DFT results

Compound	Symmetry	measured	Functional	Formation energy [eV per atom]
BaCN2	R-3m	BaCN2 (phase not stated): formation enthalpy = -63.6 kcal/mol (298 K)	GGA-PBEsol	-0.85